Calculated properties

N2 adsorbed on α-quartz SiO2(0001) with 9.7 geminal silanols per nm², coverage 0.70 per nm², intact | ωB97M-V//r2SCAN+rVV10 (remark: the same calculation in r2SCAN+rVV10 missed its lab check) | adsorption energy (negative if bound) -0.14 eV